- w-AlN, point defect K_Al, charge +1, spin 3/2, about C3v symmetry, nucleus: Al with 4 N at 1.88 to 1.90 Å, 3.25 Å from the atom with the most spin, mean of 3 alike: DD-PBE0 on HSE06 geometries (remark: a state with opposed spins is lower; the ground state is unsure; the isotropic part lacks core polarization) isotropic ²⁷Al hyperfine coupling a 0.43 MHz, axial ²⁷Al hyperfine coupling b (A∥ = a + 2b) 0.27 MHz